{"compound": "dissociative electron ionisation of an isolated SeOF4 molecule giving neutral SeOF3, F⁺ and 2 outgoing electrons", "method": "B2GP-PLYP-D3(BJ)//ωB97X-D3(BJ)", "remark": "not checked against measurements", "thermochemical onset at 0 K [eV]": 20.36}
{"compound": "the gas-phase ion-pair formation e⁻ + Co(iPr-amd) → Co⁻ + iPr-amd⁺ (rearranged) + e⁻", "system": "iPr-amd: N,N'-diisopropylacetamidinato", "method": "ωB97M-V//ωB97X-D3(BJ)", "remark": "not checked against measurements", "thermochemical onset at 0 K [eV]": 7.78}
{"compound": "the gas-phase dissociative electron attachment e⁻ + OsH2 → OsH + H⁻", "method": "B2GP-PLYP-D3(BJ)//ωB97X-D3(BJ)", "remark": "not checked against measurements", "thermochemical onset at 0 K [eV]": 2.21}
{"compound": "e + SiBrI → I + SiBr+ + 2e (dissociative ionization, gas phase)", "method": "B2GP-PLYP-D3(BJ)//ωB97X-D3(BJ)", "remark": "not checked against measurements", "thermochemical onset at 0 K [eV]": 10.12}
{"compound": "dissociative ionization of gaseous YCl3(PH3) by electron impact to give YCl3 + PH3⁺ + 2 e⁻", "method": "CCSD(T)//ωB97X-D3(BJ)", "remark": "not checked against measurements", "thermochemical onset at 0 K [eV]": 10.67}
{"compound": "gas-phase ion-pair formation e⁻ + MeCH=NH → HCNH⁺ + CH3⁻ + e⁻", "system": "parent molecule: ethanimine", "method": "B2GP-PLYP-D3(BJ)//ωB97X-D3(BJ)", "remark": "not checked against measurements", "thermochemical onset at 0 K [eV]": 10.78}
{"compound": "the gas-phase dissociative ionization e⁻ + TiEtCl2 → TiEtCl⁺ + Cl + 2 e⁻", "method": "PBE0-D3(BJ)//ωB97X-D3(BJ)", "remark": "not checked against measurements", "thermochemical onset at 0 K [eV]": 11.58}
{"compound": "gas-phase dissociative ionization e⁻ + BMe2(NHMe) → BMe(NHMe) + CH3⁺ + 2 e⁻", "method": "CCSD(T)//ωB97X-D3(BJ)", "remark": "not checked against measurements", "thermochemical onset at 0 K [eV]": 14.17}
{"compound": "dissociative electron ionisation of an isolated BCl3 molecule giving neutral BCl2, Cl⁺ and 2 outgoing electrons", "method": "r2SCAN-D4//ωB97X-D3(BJ)", "remark": "not checked against measurements", "thermochemical onset at 0 K [eV]": 17.97}
{"compound": "e + CF2 → F + CF+ + 2e (dissociative ionization, gas phase)", "method": "B2GP-PLYP-D3(BJ)//ωB97X-D3(BJ)", "remark": "this method's mean absolute error is over its lab check's limit", "thermochemical onset at 0 K [eV]": 14.43}
{"compound": "the gas-phase dissociative ionization e⁻ + InMe(O2CH) → InMe⁺ + O2CH + 2 e⁻", "method": "r2SCAN-D4//ωB97X-D3(BJ)", "remark": "not checked against measurements", "thermochemical onset at 0 K [eV]": 10.20}
{"compound": "gas-phase ion-pair formation e⁻ + Si(SiMe3)F3 → SiF3⁻ + SiMe3⁺ + e⁻", "method": "r2SCAN-D4//ωB97X-D3(BJ)", "remark": "not checked against measurements", "thermochemical onset at 0 K [eV]": 7.61}